Simulation summary

Within DFT-r2SCAN, monoclinic Na2LaScTe4 (P2/m) (remark: doubtful) is found to have a CBM effective mass of 0.61 m_0. Within r²SCAN+D3(BJ), CO (Pnma) (at 0.5 GPa) is found to have an optical transition energy (median) of 10.94 eV. Within r²SCAN+rVV10, Si6C5Sn (P3m1) (at 1 GPa) is found to have a V/N of 12.5 Å3/atom. triclinic Cr3As2O8 (P-1) was studied in DFT-HSE06 (remark: not the ground state; doubtful: two programs disagree under PBEsol), where its maximum spin magnetic moment on a single atom equals 3.298 μB.